Task: estimate the r2SCAN result for Cs2Ti6O6N3 (P-3).
Answer: energy of formation -2.52 eV per atom

Task: estimate the vdW-DF3-opt2 result for LaPI (C2/m).
Answer: energy of formation -1.37 eV per atom

Task: estimate the r2SCAN result for a (001) slab of Sr2VO4I (Pbcm).
Answer: surface energy 0.50 J/m²

Task: estimate the r2SCAN result for TiVRe10N6 (P-6m2).
Answer: density 16.77 g/cm³, energy above competing phases 23 meV/atom, cohesive energy 6.74 eV/atom and states at Fermi level 0.30 per eV per atom

Task: estimate the r2SCAN result for NaSr2YMg8N8 (C2/m).
Answer: electronic permittivity by r2SCAN 5.37

Task: estimate the r2SCAN result for WPt3 (Pmmn).
Answer: shear modulus 112 GPa and Young's modulus 299 GPa

Task: estimate the r2SCAN result for a (101) slab of Mg2HgAs2 (Ibca).
Answer: surface energy 0.51 J/m²

Task: estimate the r2SCAN+rVV10 result for CaMgSnTe3 (P3m1).
Answer: density 5.19 g/cm³, energy above competing phases 51 meV/atom and cohesive energy 3.51 eV/atom

Q: What does r2SCAN+U give for Mg7FeO8 (Fm-3m)?
A: The largest atomic moment is 3.46 μB, the magnetisation is 0.00 T and the lead of parallel spins over the best other order is -2 meV per magnetic atom.

Task: estimate the r2SCAN result for K2MgSbI (P4/nmm).
Answer: energy of formation -1.11 eV per atom

Task: estimate the r2SCAN result for a (301) slab of Ir3Si4 (Pnma).
Answer: surface energy 1.59 J/m²

Q: What does r2SCAN+rVV10 give for interstitial H in Na2BiScTe4 (P2/m)?
A: The binding energy of one added H atom is -1.55 eV, the volume that one added H atom takes up is 4.0 Å³ and the change of the cell's net moment with one H atom added is 1 μB.

Task: estimate the r2SCAN result for the (111) surface of Co5Ir2 (C2/m).
Answer: surface energy 2.40 J/m²

Task: estimate the HSE06 result for SrB5C2N2H3 (Pc).
Answer: calculated least direct gap 3.23 eV, calculated band gap with spin-orbit coupling 3.05 eV, density 2.65 g/cm³ and energy above competing phases 42 meV/atom

Task: estimate the r2SCAN result for ScCuSn (F-43m).
Answer: shear modulus 61 GPa and Young's modulus 151 GPa

Q: What does PBE0 give for CaZn(CO3)2 (P-4)?
A: The volume is 16.5 Å³ per atom.

Q: What does r2SCAN+rVV10 give for Rb5Na2Ag8V5O20 (I-4)?
A: The mean electron mass is 1.46 electron masses.

Task: estimate the HSE06 result for BiMg2VO6 (Pnma).
Answer: calculated band gap 4.69 eV

Q: What does r2SCAN give for Nb3N (Pnma)?
A: The shear modulus is 99 GPa and the Young's modulus is 256 GPa.

Task: estimate the r2SCANh result for La12Ta3ReO28 (Pm).
Answer: calculated band gap with spin-orbit coupling 1.46 eV, density 7.16 g/cm³ and energy above competing phases 5 meV/atom

Task: estimate the r2SCAN+rVV10 result for a (211) slab of Cs8PdI6 (I4/mmm).
Answer: surface energy 0.23 J/m²

Q: What does HSE06 give for ordered In0.25Ga0.25Al0.5N (I-4)?
A: The calculated least direct gap is 3.35 eV, the calculated band gap with spin-orbit coupling is 3.34 eV, the density is 5.21 g/cm³ and the energy above competing phases is 66 meV/atom.

Task: estimate the r2SCAN result for a neutral V(O) center in BiNb2O6 (Pnma) (in the oxygen-rich limit).
Answer: defect formation energy 2.96 eV

Q: What does r2SCAN give for Mo4InB4 (Pmmn)?
A: The calculated band gap is 0.00 eV.

Task: estimate the r2SCAN result for CsLaO2 (R-3m).
Answer: calculated least direct gap 3.04 eV

Q: What does r2SCAN give for the (10-10) surface of WRh3 (P63/mmc)?
A: The work function is 4.85 eV.

Q: What does HSE06 give for HgMo2Te4 (P-6m2)?
A: The calculated band gap is 1.11 eV.

Q: What does r2SCAN give for TlB2C6 (P6/mmm)?
A: The density is 3.87 g/cm³, the energy above competing phases is 171 meV/atom, the cohesive energy is 6.55 eV/atom and the states at Fermi level is 0.27 per eV per atom.

Task: estimate the HSE06 result for Ca3MgGa6O12(O2) (R3m).
Answer: net moment 0.00 μB per atom

Q: What does r2SCAN+rVV10 give for Cs3Al12O4N10 (P-42m)?
A: The density is 3.19 g/cm³, the energy above competing phases is 121 meV/atom, the cohesive energy is 5.50 eV/atom and the states at Fermi level is 0.08 per eV per atom.

Q: What does r2SCAN give for a (001) slab of Ag2BiBrClF3 (P-1)?
A: The surface energy is 0.17 J/m².

Task: estimate the r2SCAN+U result for a (001) slab of Cu3VO4 (C222).
Answer: adsorption energy of H2O on a metal or metalloid ion -0.68 eV, adsorption energy of CO on a metal or metalloid ion -1.32 eV and adsorption energy of CO on a metal or metalloid ion less that of H2O -0.64 eV